First-principles data

| formula | case | functional | remark | result |
|---|---|---|---|---|
| the aqueous cleavage of the Si-O bond of Si(OSiH3)2F-OSiH3 (a cluster model of SiO2) by H2O2 (keeping its O-O bond) | 3 further explicit waters, etchant at 1 mol/L, associative path | ωB97M-V/C-PCM//B3LYP-D4 | this method missed its lab check | Gibbs free energy barrier at 25 °C (largest rise from the reactants or any preceding minimum) 80.9 kJ mol⁻¹; log10 of the Eyring rate constant per bond (s⁻¹) at 25 °C and 1 M etchant -1.4 |
| aqueous cleavage of the Si-H bond of Si(SiH3)(NH2)(OH)-H (a cluster model of silicon with nitrogen) by OH⁻ | 3 further explicit waters, etchant at 1 mol/L, associative path | ωB97M-V/C-PCM//B3LYP-D4 | this method missed its lab check | Gibbs free energy barrier at 25 °C (largest rise from the reactants or any preceding minimum) 42.4 kJ mol⁻¹; log10 of the Eyring rate constant per bond (s⁻¹) at 25 °C and 1 M etchant 5.4 |
| the aqueous cleavage of the B-O bond of B(OH)2-OSi(OH)3 (a cluster model of borosilicate glass) by H3PO4 | 3 further explicit waters, etchant at 1 mol/L, an alternative to the lowest path found, associative path | ωB97M-V/SMD//B3LYP-D4 | this method missed its lab check | Gibbs free energy barrier at 25 °C (largest rise from the reactants or any preceding minimum) 52.5 kJ mol⁻¹ |
| aqueous-phase Si-N cleavage by HF + HCl in Si(NH2)3-NH2 (SiN cluster model) | 3 further explicit waters, etchant at 1 mol/L, its parts already together, an alternative to the lowest path found, associative path | LC-ωPBE-D3(BJ)/SMD//B3LYP-D4 | this method missed its lab check; ωB97M-V's Si-N barriers are far below those from measured etch rates | Gibbs free energy barrier at 25 °C (largest rise from the reactants or any preceding minimum) 44.8 kJ mol⁻¹ |
| H3O⁺-assisted cleavage of the Si–N bond of Si(NH2)(OH)2-N(SiH3)2 (a Si3N4 model cluster) by HF in water | 3 further explicit waters, etchant at 1 mol/L, its parts already together, associative path | LC-ωPBE-D3(BJ)/SMD//B3LYP-D4 | this method missed its lab check; probably overstates the barrier, as another protonated group would leave first; ωB97M-V's Si-N barriers are far below those from measured etch rates | Gibbs free energy barrier at 25 °C (largest rise from the reactants or any preceding minimum) 22.8 kJ mol⁻¹; log10 of the pseudo-first-order Eyring rate constant per bond in s⁻¹ at 25 °C and 1 mol/L preassociated etchant 8.8 |
| the aqueous cleavage of the Si-O bond of Si(OSiH3)2(CH3)-OSiH3 (a cluster model of a low-k organosilicate) by OH⁻ with N(CH3)4⁺ | 3 further explicit waters, etchant at 1 mol/L, its parts already together, associative path | LC-ωPBE-D3(BJ)/SMD//B3LYP-D4 | this method missed its lab check | Gibbs free energy barrier at 25 °C (largest rise from the reactants or any preceding minimum) 58.6 kJ mol⁻¹; log10 of the pseudo-first-order Eyring rate constant per bond in s⁻¹ at 25 °C and 1 mol/L preassociated etchant 2.5 |
| Al–O bond rupture by aqueous H3PO4 attack on aluminum silicate modeled as the [Al(OH)3–OSi(OH)3]⁻ cluster | 3 further explicit waters, etchant at 1 mol/L, an alternative to the lowest path found, a path on which the metal first binds the new group | LC-ωPBE-D3(BJ)/SMD//B3LYP-D4 | this method missed its lab check; the metal has fewer neighbors than in many solids, so may react far more easily than its film; the metal may hold too few waters; ωB97M-V's barriers on metals are below measured ones; forms with a further bridge, which can be much lower, were left out | Gibbs free energy barrier at 25 °C (largest rise from the reactants or any preceding minimum) 44.6 kJ mol⁻¹ |
| aqueous germanium–germanium bond oxidation in the GeF3–GeH3 cluster model of Ge with HO2⁻ as the oxidant | 3 further explicit waters, etchant at 1 mol/L, multistep oxidation | ωB97M-V/C-PCM//B3LYP-D4 | this method missed its lab check; probably too high, as this functional overestimates saddles with a long O-O bond; ωB97M-V's barriers for Ge and SiGe are far above those from measured etch rates | Gibbs free energy barrier at 25 °C (largest rise from the reactants or any preceding minimum) 87.1 kJ mol⁻¹; log10 of the Eyring rate constant per bond (s⁻¹) at 25 °C and 1 M etchant -2.5 |
| Si–Ge bond cleavage in Si(GeH3)(OH)2-GeH3 (SiGe cluster model) by HF with HCl in aqueous solution | 3 further explicit waters, etchant at 1 mol/L, its parts already together, an alternative to the lowest path found, associative path | r²SCAN-D4/SMD//B3LYP-D4 | this method missed its lab check; ωB97M-V's barriers for Ge and SiGe are far above those from measured etch rates | Gibbs free energy barrier at 25 °C (largest rise from the reactants or any preceding minimum) 79.2 kJ mol⁻¹ |
| aqueous Si–O scission in a Si(OSiH3)2(OH)-OSiH3 cluster used to model SiO2 (H2O as the attacking species, F⁻ as the assisting anion) | 3 further explicit waters, etchant at 1 mol/L, an alternative to the lowest path found, associative path | r²SCAN-D4/SMD//B3LYP-D4 | this method missed its lab check | Gibbs free energy barrier at 25 °C (largest rise from the reactants or any preceding minimum) 72.7 kJ mol⁻¹ |
| cleavage of the W–O bond by aqueous HF2⁻ in the WO2(OH)-OWO2OH cluster model of WO3 | 3 further explicit waters, etchant at 1 mol/L, a path on which the metal first binds the new group | LC-ωPBE-D3(BJ)/SMD//B3LYP-D4 | this method missed its lab check; rough, as its top isn't a saddle; the metal has fewer neighbors than in many solids, so may react far more easily than its film; the metal may hold too few waters; ωB97M-V's barriers on metals are below measured ones; forms with a further bridge, which can be much lower, were left out | Gibbs free energy barrier at 25 °C (largest rise from the reactants or any preceding minimum) 37.9 kJ mol⁻¹; log10 of the Eyring rate constant per bond (s⁻¹) at 25 °C and 1 M etchant 6.2 |
| the aqueous cleavage of the Hf-O bond of Hf(OH)3-OTi(OH)3 (a cluster model of doped or mixed HfO2) by HCl | 3 further explicit waters, etchant at 1 mol/L, its parts already together, a path on which the metal first binds the new group | ωB97M-V/C-PCM//B3LYP-D4 | this method missed its lab check; the metal has fewer neighbors than in many solids, so may react far more easily than its film; the metal may hold too few waters; ωB97M-V's barriers on metals are below measured ones; forms with a further bridge, which can be much lower, were left out | Gibbs free energy barrier at 25 °C (largest rise from the reactants or any preceding minimum) 94.9 kJ mol⁻¹; log10 of the pseudo-first-order Eyring rate constant per bond in s⁻¹ at 25 °C and 1 mol/L preassociated etchant -3.8 |
| Si-N bond scission by aqueous HF in Si(NH2)2F-NHSiH3 (a model cluster for Si3N4) | 6 further explicit waters, etchant at 1 mol/L, associative path | ωB97M-V/C-PCM//B3LYP-D4 | this method missed its lab check; probably overstates the barrier, as another protonated group would leave first; ωB97M-V's Si-N barriers are far below those from measured etch rates | Gibbs free energy barrier at 25 °C (largest rise from the reactants or any preceding minimum) 57.8 kJ mol⁻¹; log10 of the Eyring rate constant per bond (s⁻¹) at 25 °C and 1 M etchant 2.7 |
| cleavage of the Ge–Si bond by aqueous OH⁻ in the GeH2(SiH3)-SiH3 cluster model of SiGe | 3 further explicit waters, etchant at 1 mol/L, direct path with no adduct | LC-ωPBE-D3(BJ)/SMD//B3LYP-D4 | this method missed its lab check; ωB97M-V's barriers for Ge and SiGe are far above those from measured etch rates | Gibbs free energy barrier at 25 °C (largest rise from the reactants or any preceding minimum) 135.7 kJ mol⁻¹; log10 of the Eyring rate constant per bond (s⁻¹) at 25 °C and 1 M etchant -11.0 |
| aqueous cleavage of the Ge-S bond of Ge(OH)3-SGeH3 (a cluster model of sulfur-passivated germanium) by H3PO4 | 3 further explicit waters, etchant at 1 mol/L, an alternative to the lowest path found, associative path | r²SCAN-D4/SMD//B3LYP-D4 | this method missed its lab check | Gibbs free energy barrier at 25 °C (largest rise from the reactants or any preceding minimum) 71.3 kJ mol⁻¹ |
| aqueous-phase silicon–oxygen bond cleavage by HF in hydrogen silsesquioxane modeled as the SiH2(OH)–OSiH3 cluster | 3 further explicit waters, etchant at 1 mol/L, associative path | LC-ωPBE-D3(BJ)/SMD//B3LYP-D4 | this method missed its lab check | Gibbs free energy barrier at 25 °C (largest rise from the reactants or any preceding minimum) 46.2 kJ mol⁻¹; log10 of the Eyring rate constant per bond (s⁻¹) at 25 °C and 1 M etchant 4.7 |
| HF-induced splitting of Ti(OH)3-OTi(OH)3 (TiO2 model cluster) at its Ti–O bond with H3O⁺ as co-reactant under aqueous conditions | 3 further explicit waters, etchant at 1 mol/L, its parts already together, a path on which the metal first binds the new group | LC-ωPBE-D3(BJ)/SMD//B3LYP-D4 | this method missed its lab check; the metal has fewer neighbors than in many solids, so may react far more easily than its film; the metal may hold too few waters; ωB97M-V's barriers on metals are below measured ones; forms with a further bridge, which can be much lower, were left out | Gibbs free energy barrier at 25 °C (largest rise from the reactants or any preceding minimum) 47.5 kJ mol⁻¹; log10 of the pseudo-first-order Eyring rate constant per bond in s⁻¹ at 25 °C and 1 mol/L preassociated etchant 4.5 |
| aqueous cleavage of the Si-Si bond of SiH2-SiH2 in the ring SiH2(SiH2)3 (a cluster model of amorphous silicon) by HF | 3 further explicit waters, etchant at 1 mol/L, an alternative to the lowest path found, associative path | PBE0-D3(BJ)/SMD//B3LYP-D4 | this method missed its lab check | Gibbs free energy barrier at 25 °C (largest rise from the reactants or any preceding minimum) 84.4 kJ mol⁻¹ |
| wet-etch step in which HCl in water breaks the Sc-O bond of the Sc2O3 cluster model Sc(OH)2(H2O)-OSc(OH)2(H2O) | 3 further explicit waters, etchant at 1 mol/L, its parts already together, a path on which the metal first binds the new group | ωB97M-V/C-PCM//B3LYP-D4 | this method missed its lab check; the metal has fewer neighbors than in many solids, so may react far more easily than its film; the metal may hold too few waters; ωB97M-V's barriers on metals are below measured ones; forms with a further bridge, which can be much lower, were left out | Gibbs free energy barrier at 25 °C (largest rise from the reactants or any preceding minimum) 83.1 kJ mol⁻¹; log10 of the pseudo-first-order Eyring rate constant per bond in s⁻¹ at 25 °C and 1 mol/L preassociated etchant -1.8 |
| the aqueous cleavage of the Al-O bond of Al(OH)F(H2O)-OAl(OH)2(H2O) (a cluster model of Al2O3) by HF | 3 further explicit waters, etchant at 1 mol/L, a path on which the metal first binds the new group | LC-ωPBE-D3(BJ)/SMD//B3LYP-D4 | this method missed its lab check; the metal has fewer neighbors than in many solids, so may react far more easily than its film; the metal may hold too few waters; ωB97M-V's barriers on metals are below measured ones; forms with a further bridge, which can be much lower, were left out | Gibbs free energy barrier at 25 °C (largest rise from the reactants or any preceding minimum) 58.9 kJ mol⁻¹; log10 of the Eyring rate constant per bond (s⁻¹) at 25 °C and 1 M etchant 2.5 |
| aqueous-phase silicon–oxygen bond cleavage by H3PO4 in hydrogen silsesquioxane modeled as the SiH2(OH)–OSiH3 cluster | 3 further explicit waters, etchant at 1 mol/L, associative path | ωB97M-V/C-PCM//B3LYP-D4 | this method missed its lab check | Gibbs free energy barrier at 25 °C (largest rise from the reactants or any preceding minimum) 61.6 kJ mol⁻¹; log10 of the Eyring rate constant per bond (s⁻¹) at 25 °C and 1 M etchant 2.0 |
| the aqueous cleavage of the Si-O bond of Si(OSiH3)2(OH)-OSiH3 (a cluster model of SiO2) by OH⁻ | 3 further explicit waters, etchant at 1 mol/L, associative path | ωB97M-V/C-PCM//B3LYP-D4 | this method missed its lab check | Gibbs free energy barrier at 25 °C (largest rise from the reactants or any preceding minimum) 63.9 kJ mol⁻¹; log10 of the Eyring rate constant per bond (s⁻¹) at 25 °C and 1 M etchant 1.6 |
| aqueous-phase scission of the silicon–nitrogen bond in Si(CH2SiH3)(OH)2-NHSiH3 (a molecular model for SiCN) by the F⁻ ion | 3 further explicit waters, etchant at 1 mol/L, associative path | ωB97M-V/SMD//B3LYP-D4 | this method missed its lab check; ωB97M-V's Si-N barriers are far below those from measured etch rates | Gibbs free energy barrier at 25 °C (largest rise from the reactants or any preceding minimum) 80.5 kJ mol⁻¹; log10 of the Eyring rate constant per bond (s⁻¹) at 25 °C and 1 M etchant -1.3; log_10 of the per-bond second-order Eyring rate constant (M⁻¹ s⁻¹) at 25 °C in the dilute limit -1.3 |
| aqueous oxidation of the Si-C bond of SiF3-CH3 (a cluster model of a low-k organosilicate) by peracetic acid | 3 further explicit waters, etchant at 1 mol/L, an alternative to the lowest path found, multistep oxidation | r²SCAN-D4/SMD//B3LYP-D4 | this method missed its lab check | Gibbs free energy barrier at 25 °C (largest rise from the reactants or any preceding minimum) 67.1 kJ mol⁻¹ |
| the aqueous cleavage of the Si-O bond of Si(OH)-O at a bridgehead of the cage Si(OSiH2O)3SiH (a cluster model of SiO2) by acid hydrolysis with H3O⁺ | 3 further explicit waters, etchant at 1 mol/L, an alternative to the lowest path found, associative path | ωB97M-V/SMD//B3LYP-D4 | this method missed its lab check; probably too high, as the hydronium must stay beside the bond | Gibbs free energy barrier at 25 °C (largest rise from the reactants or any preceding minimum) 94.1 kJ mol⁻¹ |
| the aqueous cleavage of the In-O bond of In(OH)2(H2O)-OIn(OH)2(H2O) (a cluster model of In2O3) by HO2⁻ (keeping its O-O bond) | 3 further explicit waters, etchant at 1 mol/L, a path on which the metal first binds the new group | ωB97M-V/C-PCM//B3LYP-D4 | this method missed its lab check; the metal has fewer neighbors than in many solids, so may react far more easily than its film; the metal may hold too few waters; ωB97M-V's barriers on metals are below measured ones; forms with a further bridge, which can be much lower, were left out | Gibbs free energy barrier at 25 °C (largest rise from the reactants or any preceding minimum) 46.1 kJ mol⁻¹; log10 of the Eyring rate constant per bond (s⁻¹) at 25 °C and 1 M etchant 4.7 |
| aqueous cleavage of the B-O bond of [B(OH)3-OSiH3]⁻ (a cluster model of borosilicate glass) by HF with H3O⁺ | 3 further explicit waters, etchant at 1 mol/L, its parts already together, dissociative path | ωB97M-V/SMD//B3LYP-D4 | this method missed its lab check | Gibbs free energy barrier at 25 °C (largest rise from the reactants or any preceding minimum) 30.1 kJ mol⁻¹; log10 of the pseudo-first-order Eyring rate constant per bond in s⁻¹ at 25 °C and 1 mol/L preassociated etchant 7.5 |
| aqueous cleavage of the Si-O bond of Si(CH2SiH3)(OH)2-OSiH3 (a cluster model of a low-k film or a silane's monolayer) by HF with H3O⁺ | 3 further explicit waters, etchant at 1 mol/L, its parts already together, associative path | ωB97M-V/C-PCM//B3LYP-D4 | this method missed its lab check | Gibbs free energy barrier at 25 °C (largest rise from the reactants or any preceding minimum) 66.5 kJ mol⁻¹; log10 of the pseudo-first-order Eyring rate constant per bond in s⁻¹ at 25 °C and 1 mol/L preassociated etchant 1.1 |
| Si–O bond cleavage in Si(OH)F2-OH via acid hydrolysis with H3O⁺ in water | 3 further explicit waters, etchant at 1 mol/L, associative path | ωB97M-V/C-PCM//B3LYP-D4 | this method missed its lab check; probably too high, as the hydronium must stay beside the bond | Gibbs free energy barrier at 25 °C (largest rise from the reactants or any preceding minimum) 65.3 kJ mol⁻¹; log10 of the Eyring rate constant per bond (s⁻¹) at 25 °C and 1 M etchant 1.4 |
| the aqueous cleavage of the Si-Cl bond of SiH2(SiH3)-Cl (a cluster model of silicon after a halogen's etch) by water (helped by HF) | 3 further explicit waters, etchant at 1 mol/L, associative path | DLPNO-CCSD(T)/CBS//B3LYP-D4 plus ωB97M-V/SMD solvation | this method missed its lab check; rough, as its top isn't a saddle | Gibbs free energy barrier at 25 °C (largest rise from the reactants or any preceding minimum) 43.6 kJ mol⁻¹; log10 of the Eyring rate constant per bond (s⁻¹) at 25 °C and 1 M etchant 5.2 |
| cleavage of the In–P bond by aqueous HF2⁻ in the In(OH)2(H2O)-PH2 cluster model of InP | 3 further explicit waters, etchant at 1 mol/L, a path on which the metal first binds the new group | ωB97M-V/C-PCM//B3LYP-D4 | this method missed its lab check; the metal has fewer neighbors than in many solids, so may react far more easily than its film; the metal may hold too few waters; ωB97M-V's barriers on metals are below measured ones | ΔG‡(25 °C, largest rise from reactants or any earlier minimum, incl. off-path) 89.6 kJ mol⁻¹; log10 of the Eyring rate constant per bond (s⁻¹) at 25 °C and 1 M etchant -2.9 |
| reaction of water with SiH(SiH3)2-Br (a cluster model for silicon previously etched with a halogen) that breaks the Si-Br bond in aqueous solution | 3 further explicit waters, in pure water, an alternative to the lowest path found, direct path with no adduct | LC-ωPBE-D3(BJ)/SMD//B3LYP-D4 | this method missed its lab check; rough, as a constrained structure stands in for a saddle | Gibbs free energy barrier at 25 °C (largest rise from the reactants or any preceding minimum) 22.5 kJ mol⁻¹ |